First-principles data

hexagonal Mg2Ni, (11-20) facet, NM calculation / DFT (r2SCAN) / surface energy σ: 1.26 J m⁻²
cubic LiCaBi [F-43m, cubic], (111) facet / DFT (r2SCAN) (remark: may be polar) / surface energy σ: 0.51 J m⁻²
cubic HfZn [Pm-3m, cubic], (221) facet / DFT (r2SCAN) / surface energy σ: 2.08 J m⁻²
orthorhombic Cs2CoF5 [Cmmm, orthorhombic], (021) facet / DFT (r2SCAN) / surface energy σ: 0.26 J m⁻²
monoclinic SrY2F8 [C2/m, monoclinic], (201) facet / DFT (r2SCAN) / surface energy σ: 0.47 J m⁻²
Y2Pd12Ge7 [P-3], (02-21) surface / DFT (r2SCAN) / surface energy σ: 1.33 J m⁻²
orthorhombic TaFeGe [Pnma, orthorhombic], (210) facet / DFT (r2SCAN) / surface energy σ: 1.75 J m⁻²
orthorhombic La3Ni2Ge2 [Pbcm, orthorhombic], (210) facet, NM calculation / DFT (PBEsol) / surface energy σ: 1.05 J m⁻²
rhombohedral Hf2Co17 [R-3m, rhombohedral], (10-10) facet / DFT (r2SCAN) / surface energy σ: 2.37 J m⁻²
tetragonal Mg7In5 [P4/mmm, tetragonal], (112) facet / DFT (r2SCAN) / surface energy σ: 0.57 J m⁻²
orthorhombic BaSr2O3 [Fddd, orthorhombic], (103) facet / DFT (r2SCAN) / surface energy σ: 0.51 J m⁻²
BaIn4Te7 [Pmn21], (100) surface / DFT (r2SCAN) / surface energy σ: 0.31 J m⁻²
monoclinic Cs3Co2F9 [C2/c, monoclinic], (11-1) facet / DFT (r2SCAN) / surface energy σ: 0.15 J m⁻²
tetragonal ScIn3S6 [I4_1/amd, tetragonal], (001) facet / DFT (r2SCAN) / surface energy σ: 0.22 J m⁻²
orthorhombic Y3Ni3Ga8 [Immm, orthorhombic], (011) facet, NM calculation / DFT (PBEsol) / surface energy σ: 1.44 J m⁻²
monoclinic ScPO4·2H2O [P2_1/c, monoclinic], (10-1) facet / r2SCAN+rVV10 / surface energy σ: 0.67 J m⁻²